Computed values

Calculations on Hf2MnIr (space group Fm-3m) with r2SCAN yield a magnetization M of 0.00 μB per atom.
With r2SCAN, we obtain for Co2CuGe2 (space group Pmma) an E_form of -0.06 eV per atom.
With r2SCAN, we obtain for the (211) face of CaPt3 (space group Pm-3m) a γ_surf of 1.25 J m⁻².
With r2SCAN, we obtain for cementite-type triiron boride an E_form of -0.17 eV per atom.